Calculated properties

The (010) surface plane of VNbO₄ (Pbcn, No. 60) (11.5 Å film) was studied in PET-OMat-S (machine-learned potential), where its surface energy γ equals 1.20 J m⁻².

Within LDA, the (101̄0) surface plane of RuIr₂Co₂ (P3̄m1, No. 164) (9.2 Å film) (remark: doubtful: it includes the strain energy of another functional's geometry) is found to have a surface energy γ of 3.70 J m⁻².

The (100) surface plane of NiTa₂O₆ (P4₂/mnm, No. 136) (9.5 Å film) was studied in PBEsol, where its surface energy γ equals 1.25 J m⁻².

The (010) surface plane of Zr₂Ru₃PdSi₃ (Amm2, No. 38) (21.7 Å film) was studied in HSE12s (remark: doubtful: it includes the strain energy of another functional's geometry), where its surface energy γ equals 2.53 J m⁻².